Computed values

Compound & Space group & Case & Functional & Result & observed \\
\hline
orthorhombic Ti2GeSi3 & C2221, no. 20 & - & r²SCAN & mass per unit volume 4.84 g/cc; E_hull (compound itself excluded from the hull) 65 meV per atom; E_coh 5.02 eV atom⁻¹; DOS at the Fermi level 0.36 per eV per atom & - \\
tetragonal dititanium nitride & P4/mmm, no. 123 & - & r²SCAN & mass per unit volume 4.94 g/cc; E_hull (compound itself excluded from the hull) 112 meV per atom; E_coh 6.06 eV atom⁻¹; DOS at the Fermi level 0.52 per eV per atom & Ti2N (P42/mnm): density = 4.91 g/cm³ (X-ray density) \\
trigonal LiIn11(PF6)12 & P-3m1, no. 164 & - & r²SCAN & mass per unit volume 3.52 g/cc; E_hull (compound itself excluded from the hull) 45 meV per atom; E_coh 4.01 eV atom⁻¹ & - \\
hexagonal LaZrTa3O11 & P6322, no. 182 & - & r2SCAN+rVV10 & mass per unit volume 7.35 g/cc; E_hull (compound itself excluded from the hull) 14 meV per atom; E_coh 7.59 eV atom⁻¹ & - \\
cubic CrZr31N32 & Pm-3m, no. 221 & spin-unpolarized & r²SCAN & mass per unit volume 7.22 g/cc; E_coh 7.08 eV atom⁻¹; DOS at the Fermi level 0.332 per eV per atom & - \\
marcasite-type RuTe2 & Pnnm & no spin & r2SCAN+rVV10 & mass per unit volume 8.63 g/cc; E_coh 4.31 eV atom⁻¹ & RuTe2 (pyrite, Pa-3): density = 9.066 g/cm³ \\
rhombohedral KDySe2 & R-3m, no. 166 & - & r2SCAN+rVV10 & mass per unit volume 5.26 g/cc; E_hull (compound itself excluded from the hull) -199 meV per atom & - \\
orthorhombic strontium thioaluminate & Cccm, no. 66 & - & r²SCAN & mass per unit volume 2.70 g/cc; E_hull (compound itself excluded from the hull) 9 meV per atom; E_coh 4.66 eV atom⁻¹ & - \\
monoclinic HfZr4C4 & C2/m, no. 12 & - & r²SCAN & mass per unit volume 7.55 g/cc; E_hull (compound itself excluded from the hull) 6 meV per atom; E_coh 7.59 eV atom⁻¹; DOS at the Fermi level 0.25 per eV per atom & - \\
orthorhombic Dy2Ta3Ge4 & Pnma, no. 62 & - & r²SCAN & mass per unit volume 11.52 g/cc; E_hull (compound itself excluded from the hull) -62 meV per atom; DOS at the Fermi level 0.29 per eV per atom & - \\
triclinic Bi2FeGaO6 & P1, no. 1 & - & r2SCAN+U & mass per unit volume 7.95 g/cc; E_hull (compound itself excluded from the hull) 20 meV per atom & - \\
tetragonal ScRhAl5 & P4/mmm, no. 123 & - & MS2 & mass per unit volume 3.99 g/cc; DOS at the Fermi level 0.30 per eV per atom & - \\
Na2Hg2Se3 & C2/c & - & r²SCAN & mass per unit volume 5.99 g/cc; E_hull (compound itself excluded from the hull) 34 meV per atom; E_coh 2.22 eV atom⁻¹ & - \\
monoclinic KBa2I5 & P21/c, no. 14 & - & r2SCAN+rVV10 & mass per unit volume 4.58 g/cc; E_hull (compound itself excluded from the hull) 2 meV per atom; E_coh 3.57 eV atom⁻¹ & KBa2I5 (P21/c): density = 4.52 g/cm³ (single crystal, 4% Eu-doped) \\
cubic HfCu3 & Pm-3m, no. 221 & - & r²SCAN & mass per unit volume 10.64 g/cc; E_coh 4.41 eV atom⁻¹; DOS at the Fermi level 0.881 per eV per atom & - \\
monoclinic Be8Si8BSb15 & C2, no. 5 & - & GGA-PBEsol & mass per unit volume 4.81 g/cc; E_hull (compound itself excluded from the hull) 158 meV per atom; DOS at the Fermi level 0.18 per eV per atom & - \\
orthorhombic MgV4O8 & Imm2, no. 44 & - & r2SCAN+U & mass per unit volume 4.06 g/cc; E_hull (compound itself excluded from the hull) 83 meV per atom & - \\
MoTc2B & Cmcm & - & r²SCAN & mass per unit volume 10.18 g/cc; E_hull (compound itself excluded from the hull) -35 meV per atom; E_coh 6.41 eV atom⁻¹; DOS at the Fermi level 0.51 per eV per atom & - \\
rhombohedral La2Pt3Ge & R-3m, no. 166 & - & r²SCAN & mass per unit volume 12.97 g/cc; E_hull (compound itself excluded from the hull) 132 meV per atom; E_coh 5.85 eV atom⁻¹; DOS at the Fermi level 0.55 per eV per atom & - \\
Sb3Te4 & R-3m & no spin & r2SCAN+rVV10 & mass per unit volume 6.50 g/cc; E_coh 2.69 eV atom⁻¹; DOS at the Fermi level 0.508 per eV per atom & - \\
tetragonal Rb2HgO2 & I4/mmm, no. 139 & - & r²SCAN & mass per unit volume 5.50 g/cc; E_hull (compound itself excluded from the hull) -248 meV per atom; E_coh 2.68 eV atom⁻¹ & - \\
BaCu2Zn3 & Cmcm & - & r2SCAN+rVV10 & mass per unit volume 7.02 g/cc; E_hull (compound itself excluded from the hull) -16 meV per atom; E_coh 2.78 eV atom⁻¹; DOS at the Fermi level 0.47 per eV per atom & - \\
RbZnCl3 & P21 & - & r²SCAN & mass per unit volume 2.59 g/cc; E_hull (compound itself excluded from the hull) -1 meV per atom; E_coh 3.00 eV atom⁻¹ & - \\
rock-salt YSb & Fm-3m & - & r²SCAN & mass per unit volume 5.84 g/cc; E_coh 4.73 eV atom⁻¹; DOS at the Fermi level 0.107 per eV per atom & density = 5.97 g/cm³ (298 K), cohesive energy = 911 kJ/mol (heats of formation) \\
hexagonal Mg7Sn & P-6m2, no. 187 & - & r²SCAN & mass per unit volume 2.66 g/cc; E_hull (compound itself excluded from the hull) 54 meV per atom; E_coh 1.95 eV atom⁻¹; DOS at the Fermi level 0.43 per eV per atom & - \\
monoclinic Fe3CrV4O16 & C2, no. 5 & - & r2SCAN+U & mass per unit volume 3.90 g/cc; E_hull (compound itself excluded from the hull) 13 meV per atom & - \\
τ-Co20Al3B6 & - & - & r²SCAN & mass per unit volume 7.83 g/cc; E_hull (compound itself excluded from the hull) 34 meV per atom; E_coh 5.11 eV atom⁻¹; DOS at the Fermi level 0.86 per eV per atom & - \\
Ba2PN3 & Cmce & - & r²SCAN & mass per unit volume 5.75 g/cc; E_hull (compound itself excluded from the hull) 41 meV per atom; E_coh 4.71 eV atom⁻¹ & - \\
Ba3FeRu2O9 & P63/mmc & - & r²SCAN & mass per unit volume 6.71 g/cc; E_hull (compound itself excluded from the hull) -13 meV per atom; E_coh 5.42 eV atom⁻¹; DOS at the Fermi level 0.20 per eV per atom & - \\
tetragonal CuHg2AlTe4 & I-4, no. 82 & - & r2SCAN+rVV10 & mass per unit volume 6.81 g/cc; E_hull (compound itself excluded from the hull) -5 meV per atom; E_coh 2.71 eV atom⁻¹ & - \\
rhombohedral Np2NiIr3 & R-3m, no. 166 & - & r²SCAN & mass per unit volume 17.76 g/cc; E_hull (compound itself excluded from the hull) -36 meV per atom; E_coh 6.48 eV atom⁻¹; DOS at the Fermi level 1.04 per eV per atom & - \\
tetragonal Pd8In2Te & P4/mmm, no. 123 & - & r²SCAN & mass per unit volume 10.79 g/cc; E_hull (compound itself excluded from the hull) -7 meV per atom; E_coh 4.09 eV atom⁻¹; DOS at the Fermi level 0.27 per eV per atom & - \\